Simulation summary

| Compound | Symmetry | Case | Theory | Volume [Å³ per atom] |
|---|---|---|---|---|
| Ba3Au2Zn2As4 | P-3m1, #164 | uniaxially strained by +1.5% along [1-100] | GGA-PBEsol | 25.5 |